First-principles data

Q: What does r²SCAN give for AlPO₄ [I-4, No. 82] (under biaxial strain of -2.25% in the (001) plane, other dimensions fixed)?
A: The electron effective mass m* is 0.55 m_0.

Task: estimate the GGA-PBE result for ordered Mo₀.₅W₀.₅Se₂ [P-3m1, No. 164] (under uniaxial strain of +2.4% in the [11-20] direction) (remark: doubtful).
Answer: electron effective mass m* 0.57 m_0

Q: What does revPBE+D3(BJ) give for PbCdSSe [R3m, No. 160]?
A: The electron effective mass m* is 0.22 m_0.

Q: What does LDA give for ordered Cd₀.₅Zn₀.₅SnO₂ [Imm2, No. 44]?
A: The electron effective mass m* is 0.80 m_0.

Q: What does GGA-PBE give for ordered SrHf₀.₅Ti₀.₅O₃ [P4/mmm, No. 123]?
A: The electron effective mass m* is 0.64 m_0.

Q: What does LAK give for Si₂C₃ [I-4m2, No. 119] (under uniaxial strain of -1.2% in the [001] direction)?
A: The electron effective mass m* is 0.38 m_0.

Q: What does LDA give for ordered Ba₀.₅Sr₀.₅TiO₃ [P4/mmm, No. 123]?
A: The electron effective mass m* is 0.53 m_0.

Task: estimate the rSCAN result for ordered Sc₀.₂₅In₀.₂₅Al₀.₅N [P3m1, No. 156] (under biaxial strain of -2.25% in the (11-20) plane, other dimensions fixed).
Answer: electron effective mass m* 0.33 m_0

Q: What does LDA give for ScGe₂SbTe₅ [P3m1, No. 156] ((0001)-plane biaxial strain: -0.75%) (remark: doubtful)?
A: The electron effective mass m* is 0.48 m_0.

Task: estimate the vdW-DF-C09 result for ordered Ga₀.₇₅Al₀.₂₅N [Pm, No. 6].
Answer: electron effective mass m* 0.21 m_0

Task: estimate the GGA-PBEsol result for rutile GeO₂ [P4₂/mnm, No. 136] (under biaxial strain of +2% in the (100) plane, other dimensions fixed).
Answer: electron effective mass m* 0.19 m_0

Task: estimate the AM05 result for HfSiC₂ [P3m1, No. 156].
Answer: electron effective mass m* 0.33 m_0

Q: What does RPBE give for La2YTaO7 [Cmmm] (remark: doubtful)?
A: The electron effective mass m* is 0.94 m_0.

Task: estimate the GGA-PBE result for ordered Mg₀.₂₅Cd₀.₂₅Zn₀.₅O [Pm, No. 6] ((001)-plane biaxial strain: -1.6%).
Answer: electron effective mass m* 0.17 m_0

Task: estimate the AM05 result for BaMoS4 [I41/a] (remark: doubtful: the result may have an error that comes from the set-up or the analysis).
Answer: electron effective mass m* 1.53 m_0

Q: What does GGA-PBE give for ordered In₀.₅Ga₀.₅AlS₃ [R3, No. 146]?
A: The electron effective mass m* is 0.15 m_0.

Task: estimate the r²SCAN result for GeSi₂ [P3m1, No. 156].
Answer: electron effective mass m* 0.27 m_0

Task: estimate the AM05 result for InGaO3 [R3c] (+3% biaxial strain in the (0001) plane, other dimensions held).
Answer: electron effective mass m* 0.13 m_0

Task: estimate the GGA-PBEsol result for LiBiV₄O₁₂ (lithium bismuth vanadium oxide) [P-1, No. 2] (5 GPa) (remark: doubtful).
Answer: electron effective mass m* 1.89 m_0

Task: estimate the GGA-PBEsol result for cubic SrF₂.
Answer: electron effective mass m* 0.51 m_0

Q: What does GGA-PBE give for InGa5Al2N8 [Cm]?
A: The electron effective mass m* is 0.18 m_0.

Task: estimate the PBE+D3 result for HgZn₅S₄Se₂ [Cm, No. 8] ((001)-plane biaxial strain: +0.5%).
Answer: electron effective mass m* 0.13 m_0

Q: What does GGA-PBEsol give for Sn₆SiO₈ [P6₃mc, No. 186] (under biaxial strain of -2.4% in the (0001) plane, other dimensions fixed)?
A: The electron effective mass m* is 0.31 m_0.

Task: estimate the GGA-PBEsol result for ordered YSc₀.₅Ga₀.₅N₂ [R-3m, No. 166] (under uniaxial strain of -1.5% in the [1-100] direction) (remark: doubtful).
Answer: electron effective mass m* 0.29 m_0